Simulation summary

Crystal  Symmetry  Theory  Remark  Energy of mixing ΔE_mix (reference states: Ba2Ag5BiS6 and Ba2Ag5BiSe6, both in space group C2/m) [meV per atom]
monoclinic BiAg5Ba2Se2S4  C2/m  HSE  doubtful: it includes the strain energy of another functional's geometry  2.082
monoclinic BiAg5Ba2Se5S  Cm  HSE  doubtful: it includes the strain energy of another functional's geometry  2.046